DFT results

gas-phase dissociative ionization e⁻ + HfCl4(NMe3) → HfCl4 + NMe3⁺ + 2 e⁻
functional: r²SCAN-D4//ωB97X-D3(BJ)
remark: not checked against measurements
0 K thermochemical threshold energy: 8.45 eV

the gas-phase dissociative ionization e⁻ + IrF3(OH) → IrF3 + OH⁺ + 2 e⁻
functional: CCSD(T)//ωB97X-D3(BJ)
remark: not checked against measurements
0 K thermochemical threshold energy: 16.14 eV

EI fragmentation IrH(CO)$_{2}$ + e⁻ → [CO]⁺ + IrH(CO) + 2e⁻ (gas phase)
functional: CCSD(T)//ωB97X-D3(BJ)
remark: not checked against measurements
0 K thermochemical threshold energy: 15.95 eV

dissociative attachment process e + SiFBr$_{2}$I → I + SiFBr$_{2}$⁻ in the gas phase
functional: B2GP-PLYP-D3(BJ)//ωB97X-D3(BJ)
remark: not checked against measurements
0 K thermochemical threshold energy: 0.18 eV